Simulation summary

Formula; Space group; System; Functional; Remark; Result
a-InGaZnO4 (cooling rate 3 K/ps); -; "O atom (bonded to 1 Ga and 2 Zn; 3.61 Å from the defect) at an O vacancy (charge 0; the missing O was bonded to 3 In and 1 Zn; nearest metals In at 1.4 Å, In at 2.0 Å, In at 2.7 Å, Zn at 2.7 Å and Ga at 3.1 Å)"; r²SCAN; "not checked against measurements; a learned potential made the glass; it may ionize in a larger cell; with the core hole its sign may differ"; "O 1s XPS binding energy shift (initial-state approximation) referenced to the mean of all O sites in the defect-free film -0.23 eV; initial-state O 1s core-level binding energy shift relative to the same atom in the defect-free structure 0.06 eV"
tetragonal Mo2N; I41/amd, #141; vacancy-mediated Ta diffusion, substitutional on the Mo site, paired with V_Mo; r²SCAN; -; "Bader charge on Ta at the saddle point 1.37 e; m_Ta at the TS 0.01 μ_B; transition-state relaxation volume 3.0 Å3; shortest Ta–N separation in the transition-state geometry 2.11 angstrom"
rutile TiO2; P42/mnm, #136; substitutional C on the Ti site (CTi), using elemental reference phases for the atomic chemical potentials; HSE06; "a hybrid suits this metal reservoir poorly; not checked against measurements"; "defect formation energy at mid-gap 6.84 eV; stable charge state q at midgap EF 0.00 e; formation energy at the VBM for charge state +4 3.25 eV; formation energy at the VBM for charge state 0 6.84 eV"
the reaction MoO2Br2(g) + 2 NH3(g) → Mo(s) + N2(g) + 2 HBr(g) + 2 H2O(g); -; -; optB88-vdW//rev-vdW-DF2; this method missed its lab check, putting depositions too far uphill; "ΔE_rxn (electronic) 2.52 eV; reaction Gibbs energy at 200 °C with all gaseous species at partial pressures of 1 bar 1.00 eV; reaction Gibbs energy at 300 °C with all gaseous species at partial pressures of 1 bar 0.74 eV; reaction Gibbs energy at 400 °C with all gaseous species at partial pressures of 1 bar 0.48 eV"
bare TiN(100); -; "surface Ti atom (bonded to 5 N, and to O of the adsorbate; 0.1 Å below the adsorbate-free surface's top heavy atom; one of 2 alike) beside reacted hexafluoroacetylacetone (enol) (split into C5H2F5O2 (on Ti) and F (on Ti)), coverage 0.86 per nm²"; RPBE ΔSCF on r2SCAN+rVV10 geometries; "its lab check passed, but had no case like this; its calibration, in a metal, may not carry over; other products may be lower"; EB(Ti 2p3/2) (EF = 0, calibrated to one experimental line) 454.90 eV
the reaction ScCl* → Sc* + Cl* on Al/Sc-terminated Al3Sc(111) precovered with 12.1 N per nm²; -; 1.16 nm² cell; rev-vdW-DF2; "this method missed its lab check on clean surfaces' barriers; the surface itself rearranges; the layer has a lower arrangement that the search missed; the barrier may be too high, as the path starts above the reactants' lowest state; the layer rearranges into a higher form than its reference, and a lower one may exist; may include a further rebuilding of the surface"; activation barrier relative to the adsorbed reactant 1.31 eV
Ag; Fm-3m; cleavage on the (100) plane, cut between atomic planes 2.05 Å apart; r²SCAN; -; "cohesive stress at a rigid separation of 1.4 Å 7.50 GPa; cohesive stress at a rigid separation of 1.9 Å 4.44 GPa; cohesive stress at a rigid separation of 2.6 Å 1.95 GPa; cohesive stress at a rigid separation of 3.6 Å 0.46 GPa"
amorphous phase of In-Ga-Zn-O with 2:1:1 cation stoichiometry; -; "Zn atom (bonded to 3 O; to 4 O without the defect; 2.53 Å from the defect) at interstitial H (charge -1; as a hydroxyl; nearest metals Zn at 2.5 Å, Zn at 2.6 Å, In at 2.6 Å, In at 2.8 Å and Ga at 2.8 Å)"; LAK on r2SCAN geometries; "such values missed their lab check; a learned potential made the glass; metals trap two of the electrons, and in HSE06 such forms are almost never as stable as charge +1; includes a lasting rearrangement of the glass"; nuclear quadrupole coupling constant C_Q of ⁶⁷Zn -19.4 MHz
exit-channel complex of the gas-phase CoCl2 + Al(CH3)3 → Co(CH3)Cl + Al(CH3)2Cl ligand exchange; -; spin-3/2 state; r2SCAN-D4//ωB97X-D3(BJ); not checked against measurements; enthalpy change from the free reactants at 298 K -157.4 kJ mol⁻¹
gas-phase reaction GeH2(PMe3) → GeH2 + PMe3; -; -; PBE0-D3(BJ); -; "Ge-P bond length to the leaving ligand in the reactant 2.367 angstrom; cumulative Wiberg-Mayer bond order of the leaving ligand to the remaining fragment 0.86; relaxed force constant of the bond that breaks 122 N/m; atoms-in-molecules (AIM) charge on the leaving ligand in the reactant 0.21 e; De to unrelaxed fragments 176 kJ mol⁻¹"
α-cristobalite SiO2(101) with 4.9 Q³ silanols/nm²; -; "F atom (bonded to W; accepting an H bond from O; one of 4 alike) of intact adsorbed WOF4, areal coverage of 0.61 per square nanometer"; HSE06 ΔSCF on r2SCAN+rVV10 geometries; its lab check passed, but had no case like this; F 1s core-level binding energy (CLBE, from the surface's pre-adsorption vacuum level, aligned to one measured peak) 691.93 eV
amorphous In-Zn-O with In:Zn = 1:3; -; "Zn atom (bonded to 4 O; 2.50 Å from the defect) at an O vacancy holding one H (charge -1; as H on metal; the missing O was bonded to 1 In and 3 Zn; nearest metals Zn at 1.5 Å, Zn at 2.0 Å, Zn at 2.1 Å, In at 2.1 Å and In at 3.5 Å)"; LAK on r2SCAN geometries; "such values missed their lab check; a learned potential made the glass; it may ionize in a larger cell; metals trap two of the electrons, and in HSE06 such forms are almost never as stable as charge +1; the sign means little, as η is near 1"; nuclear quadrupole coupling constant C_Q of ⁶⁷Zn 20.2 MHz
amorphous In-Zn-O with In:Zn = 2:1; -; O atom (bonded to 4 In at 2.10 to 2.25 Å), defect-free quenched configuration #1; HSE06 on r2SCAN geometries; "such values missed their lab check; a learned potential made the glass"; C_Q (e²qQ/h) of ¹⁷O 2.46 MHz
gas-phase reaction HF + cyclo[CH2SiH2CH2SiH2] → CH3SiH2CH2SiH2F; -; "second reactant: a molecular model of a carbosilane ring of two Si; surface modeled: a low-k organosilicate"; CCSD(T)//ωB97X-D3(BJ); not checked against measurements; ΔH_rxn at 298 K -215.5 kJ mol⁻¹
the gas-phase dissociative electron attachment e⁻ + Al(MeCp)Me → AlMe + MeCp⁻; -; -; r2SCAN-D4//ωB97X-D3(BJ); not checked against measurements; thermochemical threshold at 0 K 0.64 eV
gas-phase dissociative electron attachment e⁻ + Sb(vinyl)Cl2 → SbCl2 + C2H3⁻; -; -; PBE0-D3(BJ)//ωB97X-D3(BJ); not checked against measurements; thermochemical threshold at 0 K 2.23 eV
non-crystalline Ga2O3; -; "O atom (neighbours Ga at 1.79 Å (which has 3 O), Ga at 1.90 Å (5 O), Ga at 2.21 Å (5 O); 2.64 Å from the defect) at an O vacancy holding one H (charge 0; as H on metal; the missing O was bonded to 3 Ga; nearest metals Ga at 1.1 Å, Ga at 1.8 Å, Ga at 3.0 Å, Ga at 3.5 Å and Ga at 3.7 Å)"; LAK on r2SCAN geometries; "a learned potential made the glass; this form is never the stable one in HSE06"; "s-channel spin population in the atom's projector augmented-wave sphere 0.005 electrons; np↑ − np↓ within the atomic PAW sphere 0.094 electrons"
theta-Al2O3; -; O vacancy (VO), most favourable atomic arrangement for each defect charge; HSE06; not checked against measurements; "change in defect formation energy at -1.5% volumetric strain under hydrostatic deformation, charge state 0 -38 meV; change in defect formation energy at +1.5% volumetric strain under hydrostatic deformation, charge state 0 30 meV; change in defect formation energy at -2% biaxial strain in the (001) plane for charge state 0 -126 meV; change in defect formation energy at +2% biaxial strain in the (001) plane for charge state 0 88 meV; formation energy relative to the unstrained crystal at -1% strain under [100] uniaxial stress, defect charge 0 13 meV; formation energy relative to the unstrained crystal at +1% strain under [100] uniaxial stress, defect charge 0 -19 meV"
6-layer stack of InSe in AbbA BccB AbbA BccB AbbA BccB stacking; -; sites labeled bottom to top, uppercase for anions and lowercase for cations; LDA; "not checked against measurements; the LDA lacks long-range dispersion"; interlayer binding energy Eb per interface 10.18 meV/Å²
B (interstitial) at the Al3Sc/TiN coincidence interface ((111)∥(111), N-terminated TiN); -; one solute per 0.87 nm² of interface, lattice-matched at 1:4 surface cells with a 0° twist, mismatch strain of -3.4% and -3.4% taken up by TiN; r²SCAN; "this method missed its lab check; an idealized interface, with no sites tried inside the TiN; the conductor would break within itself first"; "Rice-Wang embrittlement energy per solute atom, signed negative for embrittlers and positive for cohesion enhancers, solute ending up on the Al3Sc fracture surface -1.17 eV; change in interfacial work of separation ΔW_sep per area, solute on the Al3Sc side after fracture -0.22 J m-2"
a free-standing (-111) film of 8 cation layers cut from monoclinic (P21/c) ZrO2; -; with 4 H2O taken up on each face per 44 Å² cell; r2SCAN+rVV10; "not checked against measurements; some molecules are loosely bound and turn easily; sensitive to the arrangement of H"; "average metal–oxygen bond distance for O bonded to 3 cations on the side with the higher vacuum level 2.14 angstrom; average Bader charge of O bonded to 3 cations at the surface with the higher vacuum level -1.32 e; average metal–oxygen bond distance for O bonded to 4 cations on the side with the higher vacuum level 2.19 angstrom; average Bader charge of O bonded to 4 cations at the surface with the higher vacuum level -1.36 e; mean bond length of OH with 1 nearest-neighbour cation at the face of higher vacuum energy 2.17 angstrom; average Bader charge q(OH) at sites with 1 nearest-neighbour cation on the face of higher vacuum level -0.70 e"
coherently strained Cu on Ti(0001); -; -; r2SCAN+rVV10; "this method missed its lab check on wetting; the slab's magnetism may be an artefact"; "film growth energy per atom for ML 1 with unstrained bulk metal as the reference (negative sign = wetting) -0.05 eV; energy cost per atom of growing monolayer 2 from strain-free bulk metal 0.42 eV; energy cost per atom of growing monolayer 3 from strain-free bulk metal 0.33 eV; Δγ = (EML/sub − E_sub − N E_bulk)/A -0.10 J m-2; binding energy per atom of the first monolayer relative to free atoms (positive = bound) 4.18 eV; burial energy per atom of the first monolayer, below the substrate's top layer 0.56 eV"
C dangling bond back-bonded to three Si atoms near the interface of SiO2 on the polar (0001) and (000-1) faces of 4H-SiC; -; 0.8 Å into the 4H-SiC from interface 2, the C face, (000-1), of 4H-SiC against SiO2, total charge +1, reaction: C-H → bare C + H in a nearby bond; r²SCAN; "one path at one site in one model; only H's modes are counted; the same calculation in HSE06 missed its lab check"; "zero-point energy contribution to the forward reaction barrier for hydrogen (¹H) -0.137 eV; change in forward barrier height due to zero-point energy, deuterated -0.097 eV; ZPE correction to the reverse activation energy (H) -0.121 eV; ZPE(transition state) − ZPE(final state) for deuterium -0.085 eV; reaction ZPE change, products minus reactants, with ¹H -0.016 eV; ZPE correction to the reaction energy (D) -0.012 eV"
dissociative electron attachment to gas-phase (CF3)2C=CH2 giving H⁻ + (CF3)2CCH; -; parent molecule: hexafluoroisobutene; B2GP-PLYP-D3(BJ)//ωB97X-D3(BJ); not checked against measurements; thermochemical threshold at 0 K 4.31 eV
free pair of neutral argon and tellurium atoms; -; unrestricted formalism, lowest electronic state obtained; scalar-relativistic r2SCAN; -; "net number of unpaired electrons at 0.6 Å 4; net number of unpaired electrons at 0.7 Å 4; net number of unpaired electrons at 0.8 Å 4; net number of unpaired electrons at 0.9 Å 2; net number of unpaired electrons at 1 Å 0.00; net number of unpaired electrons at 1.1 Å 0.00"
wurtzite AlN with Ga on 8.33% of the cation sites and La on 8.33% of the cation sites; -; stress-free, one quasi-random Al40Ga4La4N48 cell; PBEsol; not checked against measurements; "a lattice parameter 3.187 angstrom; unit-cell dimension along the c axis 5.105 angstrom"
otherwise H-covered Si(110); -; reaction Br* + H* → HBr(g) (recombinative desorption) at two bonded surface atoms (Ge-Br and Ge-H), 1.25 nm² cell; transition-state theory on r2SCAN+rVV10; "this method missed its lab check on barriers; the products lie above the transition state"; "common logarithm of the reaction rate constant over the barrier (s⁻¹) at T = 400 °C -1.8; common logarithm of the reaction rate constant over the barrier (s⁻¹) at T = 600 °C 1.7; common logarithm of the reaction rate constant over the barrier (s⁻¹) at T = 800 °C 3.9; common logarithm of the reaction rate constant over the barrier (s⁻¹) at T = 1000 °C 5.4"
interstitial chlorine in amorphous indium gallium oxide (In:Ga = 3:1); -; three-coordinate chloride site when q = -1, r(In–Cl) = 2.43, 2.67 and 2.69 Å, EC − EF = 0, ½Cl2 reference state; HSE06; "a learned potential made the glass; not checked against measurements; one site in one model; includes a lasting rearrangement of the glass"; defect formation energy, q = -1 0.27 eV
c-Si; -; As–C defect pair (As_Si–C_i), charge +1, atom: C with 3 Si at 1.74 to 1.82 Å, part of the defect; PBEsol ΔSCF on r2SCAN geometries; "such values missed their lab check; one k-point can split like atoms by about 0.3 eV"; C 1s XPS chemical shift vs. C on the Si site (q = 0) -1.92 eV
H-transfer step from adsorbed CH2NH to the Rh(111) surface, CH2NH* → CHNH* + H*; -; -; RPBE//rev-vdW-DF2; not checked against measurements; reaction energy with each species adsorbed separately -0.16 eV
the reaction PF* → F* + P* on Ni-terminated δ-Ni2Si(100) (axes b < a < c); -; -; RPBE//rev-vdW-DF2; "not checked against measurements; the surface itself rearranges"; reaction energy with each species adsorbed separately -0.67 eV
an isolated pair of neutral Ta and W atoms; -; lowest electronic state found; scalar-relativistic r2SCAN; -; "ε_HOMO(R = 0.45 Å) -3.21 eV; ε_HOMO(R = 0.5 Å) -2.93 eV; ε_HOMO(R = 0.6 Å) -1.74 eV; ε_HOMO(R = 0.7 Å) -1.81 eV; ε_HOMO(R = 0.8 Å) -2.44 eV; ε_HOMO(R = 0.9 Å) -2.69 eV"